Calculated properties

When RuRh5Pt6 in Immm is calculated with r²SCAN, the density of states at the Fermi level with spin-orbit coupling is 1.34 per eV per atom and the E_coh with spin-orbit coupling is 5.29 eV/atom.